DFT results

Lu3Pt3In2Sn (Amm2) by DFT (r2SCAN) (remark: doubtful: the cell and its end members may not have kept one structure) → mixing energy relative to LuPtSn and LuPtIn in the P-62m structure -6.915 meV/atom